Calculated properties

Compound; Symmetry; System; Theory; Remark; Result
AlGa2Ru3; -; (010)-cut slab, t_film ≈ 13 Å, surface ∥ parent {110}_cubic, outermost Ga → In; vdW-DF3-opt1; -; density of states within about 0.2 eV of the Fermi level 0.972 states/eV per atom
HfNbN2; Pbcm; (110) surface, 8.0 Å film; BEEF-vdW; -; density of states within about 0.2 eV of the Fermi level 0.509 states/eV per atom
PdSc2Zn6; C2/m, monoclinic; -; hybrid DFT (HSE06); -; density of states within about 0.2 eV of the Fermi level 0.310 states/eV per atom
AgAl3Mn2; P4/mmm, tetragonal; (101) facet, 10.7 Å thick; DFT (LDA); -; "density of states within about 0.2 eV of the Fermi level 0.603 states/eV per atom; spin polarisation near the Fermi level -20.52 %; largest spin moment on one atom 3.988 μB"
Al5GaLa2; Amm2, orthorhombic; (010) facet, 16.5 Å thick; hybrid DFT (HSE06); doubtful; density of states within about 0.2 eV of the Fermi level 0.390 states/eV per atom
Rh2CoAl; Fm-3m; -; OFR2; -; "density of states within about 0.2 eV of the Fermi level 1.042 states/eV per atom; mean Fermi velocity 1.637 10⁵ m/s; spin polarisation near the Fermi level -67.37 %; largest spin moment on one atom 1.994 μB"
SrNiGa3; I4mm; (100) surface, 8.5 Å film; r2SCAN+rVV10; -; density of states within about 0.2 eV of the Fermi level 0.584 states/eV per atom
SSc2Si; -; (11-20)-cut slab, t_film ≈ 7 Å, surface ∥ parent {110}_cubic, outermost Sc → In; DFT (r2SCAN); doubtful; density of states within about 0.2 eV of the Fermi level 0.180 states/eV per atom
L12 Rh3Ta; -; (111) facet, 4.4 Å thick; DFT (r2SCAN); -; density of states within about 0.2 eV of the Fermi level 1.010 states/eV per atom
Mg2Y3In; P4/mmm; -; DFT-PBEsol; -; "density of states within about 0.2 eV of the Fermi level 1.036 states/eV per atom; shear modulus (Hill average) 28.79 GPa; Young's modulus (Hill average) 72.65 GPa; elastic constant C11 67.15 GPa; elastic constant C12 42.26 GPa; elastic constant C13 42.63 GPa"
BaRhPtIn2; P4/nmm; -; r2SCAN+SOC; -; density of states within about 0.2 eV of the Fermi level 0.447 states/eV per atom
BiInNi; F-43m, cubic; (110) facet, 4.5 Å thick; DFT (LDA); -; density of states within about 0.2 eV of the Fermi level 0.525 states/eV per atom
Mo6Ta2W; -; (100)-cut slab, ~12 Å thick, indexed on the ordered crystal's axes; rev-vdW-DF2; -; density of states within about 0.2 eV of the Fermi level 0.646 states/eV per atom
Al3Pd4Ti; R-3m, rhombohedral; (11-20) facet, 8.7 Å thick; WC; -; density of states within about 0.2 eV of the Fermi level 0.597 states/eV per atom
Ca2Au2Al; C2/c; -; r2SCAN-L; -; density of states within about 0.2 eV of the Fermi level 0.556 states/eV per atom
NiV; P4/nmm, tetragonal; (101) facet, 10.3 Å thick; WC; -; density of states within about 0.2 eV of the Fermi level 1.165 states/eV per atom
Ca2CuNiSn4; Amm2, orthorhombic; (010) facet, 4.4 Å thick; BEEF-vdW; -; density of states within about 0.2 eV of the Fermi level 0.559 states/eV per atom
FeN2; Pnnm; (010) surface, 9.1 Å film; r2SCAN+rVV10; -; "density of states within about 0.2 eV of the Fermi level 0.265 states/eV per atom; spin polarisation near the Fermi level -10.96 %; largest spin moment on one atom 2.251 μB"
Mo2Nb3W; -; (010)-cut slab, ~8 Å thick ({100} of the parent tetragonal lattice), outermost Mo replaced by Re; SOGGA; -; density of states within about 0.2 eV of the Fermi level 1.094 states/eV per atom
PtAg2; -; (10-11) film, about 11 Å thick ({511} on the underlying cubic axes), with Cu for the outermost Ag; DFT-PBEsol; -; density of states within about 0.2 eV of the Fermi level 0.412 states/eV per atom
AgAl; P21/m, monoclinic; (001) facet, 6.6 Å thick; hybrid DFT (HSE06); doubtful; density of states within about 0.2 eV of the Fermi level 0.194 states/eV per atom
Ni5Ti3; P4/mmm, tetragonal; (110) facet, 6.5 Å thick; DFT (r2SCAN); -; density of states within about 0.2 eV of the Fermi level 0.734 states/eV per atom
C2Ga2MnMo3; P3m1, trigonal; (11-20) facet, 6.0 Å thick; hybrid DFT (HSE06); -; "density of states within about 0.2 eV of the Fermi level 0.314 states/eV per atom; spin polarisation near the Fermi level 20.08 %; largest spin moment on one atom 3.679 μB"
AlCr; P4/nmm, tetragonal; (110) facet, 12.6 Å thick; DFT (r2SCAN); -; density of states within about 0.2 eV of the Fermi level 0.568 states/eV per atom
AlCr5; P4/mmm, tetragonal; (101) facet, 8.2 Å thick; BLYP; doubtful; "density of states within about 0.2 eV of the Fermi level 1.093 states/eV per atom; spin polarisation near the Fermi level 7.38 %; largest spin moment on one atom 3.847 μB"
MgPt2Si2; C2/m, monoclinic; (010) facet, 13.7 Å thick; hybrid DFT (HSE06); -; density of states within about 0.2 eV of the Fermi level 0.259 states/eV per atom
MnP2Ti6; P-62m, hexagonal; -; DFT (r2SCAN); -; density of states within about 0.2 eV of the Fermi level 1.087 states/eV per atom
CoPt5; Cmmm, orthorhombic; -; r2SCAN+rVV10; -; "density of states within about 0.2 eV of the Fermi level 0.925 states/eV per atom; spin polarisation near the Fermi level -12.74 %; largest spin moment on one atom 2.328 μB"
Au2LaNi; Cmcm, orthorhombic; (001) facet, 11.2 Å thick; hybrid DFT (HSE06); -; density of states within about 0.2 eV of the Fermi level 0.286 states/eV per atom
Pt3RhV2; Pmm2, orthorhombic; (110) facet, 8.7 Å thick; r2SCAN+SOC; -; density of states within about 0.2 eV of the Fermi level 1.026 states/eV per atom
AlCuPt; P-3m1, trigonal; (11-20) facet, 8.5 Å thick; hybrid DFT (HSE06); -; density of states within about 0.2 eV of the Fermi level 0.278 states/eV per atom
AsCuMg; P3m1, trigonal; -; r2SCAN+D3(BJ)-ATM; -; density of states within about 0.2 eV of the Fermi level 0.111 states/eV per atom